Relaxed structures from a DFT study of these cases:
- an O vacancy with added F near the interface of Al2O3 on Ge(001)
- an O vacancy near the interface of Al2O3 on Ge(001)

They can include metastable forms and reference structures, such as a clean host or a free molecule. Learned potentials proposed many of the starting structures, and made any amorphous part.

A periodic cell (Al52FGe96H4O89, charge -1), relaxed in r2SCAN:
242
Lattice="11.3521 0 0 0 11.3521 0 0.9681 0.4424 29.8057" pbc="T T T"
O 8.521 8.721 0.078
Ge 5.03 10.549 0.441
Ge 2.063 1.962 0.506
Ge 4.392 4.217 0.469
Ge 7.473 1.404 0.69
Ge 10.597 4.853 0.74
Ge 1.073 6.522 0.806
Ge 7.456 7.42 0.843
Ge 9.879 9.691 0.873
Ge 3.353 0.301 1.884
Ge 5.971 2.912 1.913
Ge 0.305 3.01 1.923
Ge 3.08 5.719 1.948
Ge 5.841 8.778 2
Ge 8.851 5.824 2.107
Ge 0.242 8.447 2.068
Ge 8.776 0.041 2.185
Ge 1.766 10.082 3.217
Ge 4.479 7.215 3.337
Ge 10.299 1.513 3.384
Ge 7.35 4.367 3.372
Ge 4.645 1.561 3.502
Ge 1.777 4.275 3.464
Ge 10.202 7.197 3.626
Ge 7.359 9.969 3.551
Ge 0.375 0.087 4.77
Ge 8.819 2.926 4.782
Ge 5.944 5.807 4.783
Ge 3.095 8.637 4.765
Ge 6 0.089 4.914
Ge 3.174 2.908 4.91
Ge 0.332 5.706 4.876
Ge 8.787 8.605 4.984
Ge 4.544 9.993 6.239
Ge 1.749 1.46 6.276
Ge 7.447 1.51 6.283
Ge 10.243 4.299 6.256
Ge 4.58 4.378 6.269
Ge 7.361 7.144 6.303
Ge 1.724 7.189 6.252
Ge 10.278 10.056 6.261
Ge 0.306 2.879 7.675
Ge 6.005 2.933 7.674
Ge 8.822 5.715 7.664
Ge 3.151 5.771 7.692
Ge 0.303 8.592 7.676
Ge 5.948 8.583 7.686
Ge 3.169 11.398 7.674
Ge 8.866 11.446 7.713
Ge 4.585 1.477 9.086
Ge 1.743 4.291 9.098
Ge 7.442 4.304 9.105
Ge 10.239 7.132 9.084
Ge 4.569 7.168 9.132
Ge 1.762 9.987 9.073
Ge 7.401 9.993 9.094
Ge 10.281 1.489 9.153
Ge 3.159 2.849 10.535
Ge 6.014 5.718 10.492
Ge 11.669 5.71 10.508
Ge 8.807 8.54 10.498
Ge 3.122 8.57 10.525
Ge 0.417 11.425 10.502
Ge 6.009 11.438 10.532
Ge 8.833 2.898 10.554
Ge 10.306 9.985 11.786
Ge 4.588 4.313 11.896
Ge 1.732 7.124 11.935
Ge 4.528 10.029 11.919
Ge 7.427 1.48 12.001
Ge 10.296 4.263 11.969
Ge 7.386 7.109 11.961
Ge 1.76 1.467 12.056
Ge 9.042 11.433 13.24
Ge 3.107 5.614 13.31
Ge 5.905 8.569 13.291
Ge 11.644 8.585 13.267
Ge 5.958 2.944 13.423
Ge 8.846 5.661 13.362
Ge 11.701 2.892 13.491
Ge 3.118 11.299 13.522
Ge 7.583 9.904 14.43
Ge 4.507 7.077 14.717
Ge 10.315 7.107 14.698
Ge 4.828 1.246 14.852
Ge 10.538 1.199 14.936
Ge 2.12 3.983 14.887
Ge 7.55 4.16 14.885
Ge 1.506 9.964 14.893
Ge 6.875 0.352 15.822
Ge 0.581 5.652 15.807
Ge 6.314 5.978 16.001
Ge 8.688 8.441 15.998
Ge 8.592 2.178 16.06
Ge 2.771 8.25 16.088
Ge 0.965 0.342 16.716
O 7.466 7.224 16.677
O 1.513 6.976 16.837
H 11.098 5.081 16.982
H 6.552 11.227 17.221
Ge 4.608 2.065 17.334
O 9.039 9.464 17.341
O 6.003 3.289 17.369
O 3.482 9.09 17.43
O 5.702 5.964 17.741
O 8.712 2.432 17.922
O 3.592 3.433 17.982
O 11.556 10.822 18.031
O 6.36 9.203 18.148
Al 5.098 4.475 18.537
Al 6.549 7.438 18.508
F 2.311 1.36 18.642
Al 0.949 6.776 18.567
Al 4.67 9.187 18.65
O 5.673 1.372 18.833
Al 7.059 2.609 18.772
Al 1.958 3.048 18.826
O 1.637 5.137 18.942
O 11.473 3.052 18.991
Al 8.33 9.417 18.95
O 10.682 6.26 19.304
O 1.235 8.3 19.278
O 8.058 7.646 19.402
Al 11.648 9.756 19.398
Al 9.875 2.258 19.468
O 5.003 7.749 19.611
O 6.504 4.023 19.715
O 9.985 9.206 19.844
O 4.373 10.518 19.808
O 7.617 10.761 19.903
Al 11.218 4.644 19.986
O 4.29 4.955 19.995
Al 5.937 11.403 19.993
O 8.001 1.995 20.191
Al 9.725 7.474 20.312
O 10.156 0.777 20.549
O 2.448 3.235 20.503
Al 2.611 5.059 20.489
O 9.73 3.787 20.57
O 1.282 10.729 20.712
Al 3.041 10.572 21.032
Al 5.58 4.48 21.211
O 2.891 6.69 21.214
Al 8.308 0.426 21.3
Al 4.483 7.551 21.292
O 0.912 5.134 21.364
Al 8.342 3.212 21.484
Al 11.524 0.487 21.628
O 6.234 0.543 21.678
O 11.074 7.549 21.733
O 5.59 6.175 21.776
O 8.737 6.948 21.796
Al 1.29 6.788 21.949
O 3.426 0.718 21.989
Al 2.668 2.405 21.993
O 3.524 9.11 21.96
O 4.624 3.282 22.144
O 6.259 8.531 22.124
O 7.247 4.298 22.313
Al 7.051 6.979 22.277
O 0.913 1.905 22.376
O 8.692 1.779 22.492
O 8.362 10.44 22.674
Al 4.985 0.765 22.908
Al 9.97 7.157 23.055
O 11.198 10.931 23.144
Al 6.772 9.767 23.228
O 2.557 3.282 23.57
O 1.591 6.877 23.623
Al 3.872 9.204 23.707
O 5.187 10.507 23.691
Al 4.289 3.484 23.874
Al 9.69 10.309 23.936
O 7.385 6.48 23.959
Al 0.839 2.725 24.079
Al 7.087 4.63 24.096
Al 8.809 1.89 24.212
O 10.32 5.841 24.237
O 9.876 8.516 24.181
O 4.826 1.838 24.309
O 10.244 2.93 24.408
O 4.431 7.726 24.373
O 5.28 4.84 24.529
Al 1.011 10.953 24.535
O 7.336 2.814 24.566
O 2.596 10.104 24.611
Al 12.066 5.982 24.724
O 7.097 9.116 24.909
O 8.982 11.633 24.963
O 1.263 1.265 25.074
O 12.16 4.29 25.178
Al 9.902 4.435 25.39
Al 4.861 6.429 25.416
Al 7.64 7.455 25.41
O 11.206 10.084 25.568
O 8.123 4.754 25.68
Al 10.679 8.299 25.941
Al 5.153 1.472 26.042
O 11.958 7.004 26.165
O 6.558 11.738 26.196
Al 7.268 3.278 26.334
O 9.031 7.648 26.445
Al 6.414 9.986 26.356
Al 3.206 10.174 26.361
O 3.696 0.604 26.46
O 6.306 6.906 26.475
O 2.73 3.132 26.635
O 3.723 5.919 26.678
Al 8.374 11.722 26.725
Al 2.101 1.471 26.778
O 5.613 3 26.794
O 8.46 2.183 26.947
Al 0.879 3.873 26.96
O 10.413 4.075 27.046
O 2.713 8.536 26.953
O 4.841 9.619 26.951
O 1.669 10.996 27.224
Al 2.1 6.863 27.263
O 7.921 9.991 27.354
Al 11.247 10.603 27.426
O 9.975 0.431 27.537
O 11.916 2.207 27.506
Al 3.442 4.381 27.59
O 10.692 8.946 27.653
Al 10.113 2.305 27.771
O 1.753 5.116 27.858
Al 8.975 8.681 27.986
Al 6.37 6.828 28.284
Al 3.842 8.626 28.43
O 6.224 5.185 28.855
O 7.973 7.46 28.906
H 5.557 10.485 28.901
O 2.597 1.374 28.963
O 2.519 7.343 28.964
O 5.213 7.798 29.05
Al 2.108 11.056 28.995
H 10.979 5.018 29.176
O 3.941 3.781 29.337
O 11.743 10.813 29.302
O 9.604 2.592 29.445
O 3.272 9.937 29.448
O 7.326 0.719 29.66

A periodic cell (Al52FGe96H4O89, net moment 1 μB), relaxed in r2SCAN:
242
Lattice="11.3521 0 0 0 11.3521 0 0.9681 0.4424 29.8057" pbc="T T T"
O 8.535 8.722 0.085
Ge 2.076 1.961 0.51
Ge 4.402 4.216 0.473
Ge 5.045 10.55 0.451
Ge 7.489 1.405 0.698
Ge 10.611 4.854 0.75
Ge 1.085 6.524 0.812
Ge 7.47 7.423 0.848
Ge 9.893 9.695 0.875
Ge 3.368 0.305 1.89
Ge 5.985 2.914 1.919
Ge 0.324 3.013 1.932
Ge 3.096 5.724 1.951
Ge 5.859 8.781 2.01
Ge 8.866 5.829 2.114
Ge 0.259 8.453 2.072
Ge 8.794 0.044 2.194
Ge 1.785 10.087 3.224
Ge 4.496 7.218 3.344
Ge 10.319 1.518 3.393
Ge 7.366 4.372 3.379
Ge 4.662 1.564 3.509
Ge 1.796 4.282 3.47
Ge 10.219 7.204 3.63
Ge 7.378 9.973 3.559
Ge 0.394 0.092 4.781
Ge 8.837 2.932 4.789
Ge 5.963 5.812 4.792
Ge 3.114 8.643 4.772
Ge 6.019 0.095 4.921
Ge 3.196 2.916 4.915
Ge 0.35 5.714 4.88
Ge 8.808 8.612 4.992
Ge 4.566 9.999 6.246
Ge 1.774 1.469 6.284
Ge 7.466 1.517 6.29
Ge 10.262 4.307 6.262
Ge 4.6 4.384 6.278
Ge 1.742 7.196 6.258
Ge 7.382 7.151 6.31
Ge 10.297 10.063 6.272
Ge 0.327 2.887 7.679
Ge 6.028 2.94 7.681
Ge 8.843 5.723 7.673
Ge 3.17 5.782 7.697
Ge 0.324 8.601 7.683
Ge 5.971 8.59 7.694
Ge 3.195 11.406 7.685
Ge 8.884 11.454 7.72
Ge 4.617 1.482 9.1
Ge 1.763 4.3 9.102
Ge 7.463 4.312 9.114
Ge 10.26 7.142 9.092
Ge 4.591 7.176 9.137
Ge 1.784 9.996 9.079
Ge 7.422 10.001 9.105
Ge 10.302 1.497 9.156
Ge 3.181 2.857 10.54
Ge 6.031 5.724 10.498
Ge 11.685 5.71 10.511
Ge 8.824 8.547 10.508
Ge 3.151 8.588 10.528
Ge 0.437 11.434 10.505
Ge 8.86 2.907 10.559
Ge 6.031 11.44 10.556
Ge 10.331 9.994 11.79
Ge 4.608 4.317 11.904
Ge 1.763 7.128 11.92
Ge 4.536 10.044 11.947
Ge 7.456 1.498 12.015
Ge 10.311 4.273 11.982
Ge 7.397 7.12 11.963
Ge 1.774 1.474 12.061
Ge 11.65 8.558 13.245
Ge 3.125 5.623 13.31
Ge 5.918 8.58 13.298
Ge 9.053 11.42 13.251
Ge 5.974 2.95 13.435
Ge 8.855 5.671 13.358
Ge 11.773 2.937 13.498
Ge 3.134 11.348 13.553
Ge 7.586 9.913 14.453
Ge 4.538 7.072 14.716
Ge 10.329 7.103 14.695
Ge 4.834 1.277 14.897
Ge 10.458 1.317 14.928
Ge 2.171 4.006 14.923
Ge 7.551 4.191 14.882
Ge 1.591 9.862 14.856
Ge 6.874 0.355 15.844
Ge 0.597 5.661 15.807
Ge 6.325 5.984 16.016
Ge 8.691 8.425 15.988
Ge 8.531 2.232 16.091
Ge 2.828 8.206 16.122
Ge 11.175 10.725 16.387
O 7.489 7.223 16.686
O 1.517 6.994 16.837
H 11.108 5.098 16.981
H 6.578 11.232 17.248
Ge 4.625 2.142 17.302
O 6.057 3.317 17.366
O 3.515 9.078 17.447
O 9.074 9.459 17.35
F 1.933 1.735 17.734
O 5.72 5.978 17.752
O 8.697 2.436 17.937
O 3.66 3.494 17.977
O 11.565 10.834 18.065
O 6.393 9.196 18.159
Al 6.555 7.432 18.535
Al 5.126 4.493 18.558
Al 0.951 6.756 18.572
Al 1.865 3.166 18.659
Al 4.699 9.197 18.666
O 5.653 1.391 18.817
Al 7.052 2.617 18.789
O 1.678 5.123 18.867
O 11.385 3.125 19.015
Al 8.315 9.414 18.972
O 10.687 6.246 19.32
O 1.22 8.292 19.261
O 8.074 7.637 19.401
Al 11.644 9.739 19.438
Al 9.843 2.274 19.502
O 5.017 7.753 19.62
O 6.51 4.031 19.737
O 4.371 10.532 19.808
O 9.978 9.199 19.868
O 7.601 10.767 19.909
Al 11.134 4.63 20.036
O 4.296 4.955 20.008
Al 5.927 11.438 20.001
O 7.982 1.986 20.201
Al 9.72 7.461 20.331
O 2.438 3.128 20.357
Al 2.607 5 20.44
O 10.142 0.776 20.551
O 9.665 3.8 20.631
O 1.285 10.743 20.69
Al 3.044 10.558 21.046
Al 5.567 4.483 21.234
O 2.859 6.662 21.156
Al 8.295 0.417 21.32
O 0.935 5.066 21.329
Al 4.446 7.521 21.281
Al 8.284 3.196 21.516
Al 11.514 0.492 21.627
O 6.219 0.569 21.681
O 11.074 7.486 21.739
O 5.572 6.182 21.791
O 8.721 6.941 21.805
Al 2.651 2.414 21.932
Al 1.291 6.721 21.949
O 3.411 0.712 21.982
O 3.515 9.085 21.955
O 4.565 3.287 22.119
O 6.271 8.542 22.132
O 0.896 1.917 22.346
O 7.188 4.279 22.338
Al 7.033 6.986 22.299
O 8.665 1.768 22.509
O 8.361 10.44 22.684
Al 4.965 0.764 22.913
Al 9.955 7.139 23.067
O 11.202 10.924 23.135
Al 6.774 9.765 23.248
O 2.525 3.288 23.526
O 1.625 6.8 23.612
Al 3.876 9.194 23.706
O 5.18 10.506 23.686
Al 4.249 3.487 23.861
Al 9.696 10.306 23.948
O 7.376 6.47 23.973
Al 0.829 2.722 24.063
Al 7.063 4.621 24.122
Al 8.799 1.883 24.228
O 10.319 5.83 24.244
O 9.881 8.508 24.177
O 4.811 1.85 24.302
O 10.233 2.924 24.406
O 4.435 7.721 24.375
O 5.255 4.832 24.528
Al 1.015 10.945 24.53
O 7.327 2.808 24.588
O 2.596 10.091 24.606
Al 12.068 5.964 24.733
O 7.092 9.113 24.922
O 8.981 11.627 24.972
O 1.266 1.26 25.053
O 12.155 4.273 25.181
Al 9.895 4.425 25.399
Al 4.854 6.424 25.422
Al 7.632 7.45 25.423
O 11.201 10.082 25.56
O 8.115 4.75 25.695
Al 10.68 8.294 25.943
Al 5.15 1.478 26.038
O 11.964 7.003 26.159
O 6.554 11.739 26.197
O 3.696 0.599 26.446
Al 7.265 3.275 26.358
O 9.03 7.65 26.447
Al 6.412 9.989 26.37
Al 3.207 10.166 26.36
O 6.3 6.899 26.484
O 2.736 3.127 26.622
O 3.722 5.915 26.684
Al 8.374 11.719 26.735
Al 2.101 1.467 26.756
O 5.606 3.001 26.805
O 8.459 2.179 26.962
Al 0.881 3.864 26.96
O 2.716 8.53 26.955
O 4.84 9.618 26.961
O 10.414 4.067 27.052
O 1.671 10.995 27.218
Al 2.104 6.855 27.267
O 7.92 9.992 27.365
Al 11.25 10.602 27.426
O 9.977 0.426 27.541
O 11.922 2.196 27.497
Al 3.449 4.369 27.587
O 10.696 8.945 27.651
Al 10.119 2.298 27.776
O 1.757 5.106 27.859
Al 8.979 8.683 27.99
Al 6.374 6.828 28.294
Al 3.845 8.625 28.433
O 6.241 5.183 28.865
O 7.978 7.465 28.914
H 5.565 10.48 28.916
O 2.604 1.377 28.969
O 2.521 7.34 28.968
Al 2.115 11.06 28.991
O 5.214 7.794 29.06
H 10.992 5.017 29.187
O 3.951 3.781 29.342
O 11.75 10.814 29.3
O 3.273 9.937 29.45
O 9.622 2.587 29.454
O 7.339 0.719 29.672

A periodic cell (Al52FGe96H4O89, charge +1), relaxed in r2SCAN:
242
Lattice="11.3521 0 0 0 11.3521 0 0.9681 0.4424 29.8057" pbc="T T T"
O 8.531 8.719 0.095
Ge 5.042 10.551 0.442
Ge 2.073 1.954 0.51
Ge 4.401 4.208 0.475
Ge 7.488 1.402 0.694
Ge 10.607 4.854 0.742
Ge 1.082 6.522 0.814
Ge 7.468 7.419 0.857
Ge 9.89 9.69 0.88
Ge 3.369 0.306 1.888
Ge 5.988 2.913 1.916
Ge 0.322 3.016 1.924
Ge 3.098 5.726 1.945
Ge 5.856 8.785 2.003
Ge 8.87 5.83 2.114
Ge 0.261 8.455 2.072
Ge 8.793 0.045 2.191
Ge 1.783 10.097 3.215
Ge 4.492 7.226 3.334
Ge 10.318 1.522 3.38
Ge 7.367 4.376 3.371
Ge 4.663 1.568 3.502
Ge 1.795 4.288 3.46
Ge 10.22 7.208 3.627
Ge 7.375 9.978 3.551
Ge 0.395 0.107 4.774
Ge 8.843 2.941 4.775
Ge 5.965 5.824 4.777
Ge 3.113 8.656 4.759
Ge 6.024 0.104 4.912
Ge 3.198 2.927 4.903
Ge 0.354 5.722 4.872
Ge 8.81 8.623 4.983
Ge 10.267 4.315 6.246
Ge 1.743 7.215 6.24
Ge 4.564 10.014 6.23
Ge 1.775 1.489 6.272
Ge 7.476 1.528 6.271
Ge 4.603 4.398 6.259
Ge 7.383 7.164 6.294
Ge 10.3 10.075 6.259
Ge 8.892 0.12 7.709
Ge 0.341 2.918 7.675
Ge 6.04 2.958 7.657
Ge 8.847 5.733 7.652
Ge 3.179 5.808 7.674
Ge 0.328 8.616 7.674
Ge 5.969 8.605 7.676
Ge 3.201 11.429 7.667
Ge 4.624 1.516 9.068
Ge 10.316 1.519 9.135
Ge 7.465 4.333 9.092
Ge 1.777 4.351 9.09
Ge 4.593 7.193 9.12
Ge 10.258 7.151 9.069
Ge 1.79 10.022 9.057
Ge 7.415 10.022 9.076
Ge 3.223 2.925 10.507
Ge 8.873 2.932 10.537
Ge 6.038 5.746 10.489
Ge 0.344 5.757 10.523
Ge 3.154 8.61 10.512
Ge 8.811 8.553 10.468
Ge 0.461 11.469 10.489
Ge 6.026 11.466 10.528
Ge 10.321 10.004 11.71
Ge 4.638 4.359 11.924
Ge 1.776 7.186 11.943
Ge 4.553 10.049 11.915
Ge 1.839 1.54 11.998
Ge 7.451 1.531 11.965
Ge 10.317 4.297 11.963
Ge 7.407 7.127 11.951
Ge 9.045 11.421 13.165
Ge 3.122 5.665 13.335
Ge 5.925 8.6 13.305
Ge 11.628 8.65 13.255
Ge 6.035 2.978 13.442
Ge 8.877 5.701 13.365
Ge 0.448 2.948 13.465
Ge 3.182 11.401 13.497
Ge 7.621 9.914 14.42
Ge 10.636 1.142 14.738
Ge 4.515 7.139 14.734
Ge 10.322 7.162 14.698
Ge 1.384 10.247 14.789
Ge 4.915 1.285 14.861
Ge 2.161 4.043 14.932
Ge 7.651 4.17 14.895
Ge 6.937 0.329 15.837
Ge 0.539 5.674 15.802
Ge 8.709 8.48 16.021
Ge 8.715 2.087 16.121
Ge 6.363 6 16.06
Ge 2.593 8.313 16.099
O 7.521 7.247 16.697
O 1.386 7.062 16.863
H 11.051 5.09 16.966
H 6.615 11.159 17.216
Ge 4.682 2.076 17.287
Ge 2.052 11.163 17.3
O 6.082 3.281 17.365
O 9.056 9.541 17.352
F 1.55 2.003 17.485
O 3.182 9.161 17.536
O 5.762 5.963 17.788
O 6.091 9.16 17.936
O 8.751 2.367 17.96
O 3.666 3.365 18.006
O 0.662 10.65 18.182
Al 6.512 7.528 18.518
Al 5.149 4.445 18.557
Al 0.938 6.704 18.613
Al 1.824 3.257 18.664
Al 4.52 9.146 18.66
O 5.699 1.311 18.775
Al 7.078 2.558 18.785
O 1.758 5.132 18.828
Al 8.529 9.456 19.012
O 11.359 3.168 19.108
O 10.653 6.21 19.33
O 8.053 7.751 19.389
O 1.31 8.124 19.491
Al 9.843 2.255 19.561
O 4.971 7.766 19.647
Al 11.798 9.62 19.583
O 6.512 3.954 19.748
O 4.299 10.517 19.802
O 10.094 9.166 19.879
O 7.607 10.699 19.883
O 4.308 4.919 19.989
Al 5.916 11.344 19.955
Al 11.053 4.623 20.136
O 7.989 1.932 20.212
O 2.42 3.116 20.354
Al 9.718 7.435 20.354
Al 2.63 4.998 20.456
O 10.159 0.741 20.562
O 9.614 3.777 20.709
O 1.313 10.682 20.825
Al 3.069 10.543 21.138
Al 5.563 4.448 21.233
Al 8.242 0.372 21.343
O 0.94 5.099 21.304
O 2.926 6.601 21.254
Al 4.483 7.513 21.337
Al 8.23 3.138 21.548
O 6.21 0.504 21.639
Al 11.506 0.473 21.672
O 11.048 7.47 21.743
O 5.598 6.144 21.771
O 8.712 6.911 21.796
Al 2.657 2.412 21.938
Al 1.305 6.761 21.928
O 3.428 0.714 22.009
O 3.527 9.06 21.999
O 4.543 3.268 22.119
O 6.245 8.496 22.149
Al 7.035 6.947 22.312
O 0.898 1.906 22.355
O 7.153 4.233 22.361
O 8.622 1.711 22.532
O 8.341 10.39 22.689
Al 4.988 0.746 22.918
Al 9.946 7.112 23.082
O 11.177 10.913 23.169
Al 6.761 9.715 23.271
O 2.521 3.277 23.537
O 1.563 6.845 23.608
Al 3.872 9.171 23.748
O 5.185 10.486 23.695
Al 4.246 3.469 23.872
O 7.388 6.443 23.98
Al 9.678 10.276 23.97
Al 0.83 2.704 24.077
Al 7.057 4.593 24.143
O 10.308 5.801 24.246
O 9.866 8.481 24.188
O 4.829 1.835 24.303
Al 8.794 1.854 24.252
O 10.228 2.898 24.409
O 4.439 7.689 24.384
O 5.251 4.813 24.538
O 7.329 2.787 24.609
O 2.59 10.078 24.623
Al 1.004 10.925 24.556
Al 12.059 5.953 24.73
O 7.088 9.08 24.939
O 8.966 11.595 24.988
O 1.262 1.243 25.064
O 12.151 4.261 25.181
Al 9.891 4.401 25.404
Al 4.855 6.399 25.44
Al 7.639 7.417 25.44
O 11.193 10.054 25.578
O 8.111 4.733 25.711
Al 5.153 1.461 26.046
Al 10.682 8.27 25.962
O 11.96 6.976 26.168
O 6.552 11.717 26.213
Al 7.266 3.258 26.381
Al 6.412 9.966 26.386
Al 3.202 10.156 26.378
O 3.696 0.586 26.451
O 6.302 6.874 26.495
O 9.034 7.627 26.464
O 2.735 3.114 26.621
O 3.719 5.899 26.696
Al 2.102 1.455 26.766
O 5.604 2.984 26.817
Al 8.37 11.698 26.756
O 8.461 2.158 26.974
Al 0.879 3.852 26.963
O 2.712 8.514 26.96
O 4.836 9.598 26.967
O 10.413 4.048 27.055
O 1.67 10.981 27.226
Al 2.101 6.838 27.274
O 7.919 9.97 27.38
Al 11.249 10.58 27.442
O 11.924 2.183 27.504
Al 3.446 4.353 27.595
O 9.978 11.76 27.553
O 10.7 8.921 27.67
Al 10.123 2.281 27.782
O 1.755 5.087 27.87
Al 8.982 8.664 28.003
Al 6.377 6.813 28.305
Al 3.845 8.607 28.438
O 6.243 5.166 28.868
O 7.98 7.449 28.928
H 5.554 10.485 28.907
O 2.607 1.365 28.972
O 2.524 7.325 28.972
Al 2.116 11.048 28.999
O 5.217 7.781 29.068
H 10.981 5.023 29.181
O 3.951 3.769 29.349
O 11.752 10.805 29.308
O 9.628 2.583 29.459
O 3.275 9.923 29.453
O 7.337 0.719 29.666
